{"formula": "HfZrNbN3 (hafnium zirconium niobium nitride)", "sg": "Imm2", "case": "-2% uniaxial deformation along [100]", "xc": "LAK", "theoretical energy gap [eV]": 0.00}